Calculated properties

Within LDA, cubic Al2Ru (space group Fm-3m, cubic) is found to have a density of states within about 0.2 eV of the Fermi level of 0.397 states/eV per atom and a mean Fermi velocity of 7.840 10⁵ m/s.
An atomically thin sheet of Re2VS4Se2 was studied in r2SCAN (remark: doubtful), where its work function equals 4.13 eV.